First-principles data

[r²SCAN] triclinic Ni7 Pd1 Si8 [P-1], (010) surface, NSP calculation: γ_surf = 1.81 J/m^2
[r²SCAN] triclinic As25 Ga27 N2 [P1]: G = 49 GPa, E-modulus = 121 GPa
[r²SCAN] triclinic Ni6 O7 [P-1]: crystal density = 6.32 g/cc, formation energy ΔEcp relative to the most competing phases = 49 meV atom⁻¹, atomization energy per atom = 4.78 eV/atom
[r²SCAN] orthorhombic O5 Sc1 Ti2 [Cmcm]: G = 73 GPa, E-modulus = 192 GPa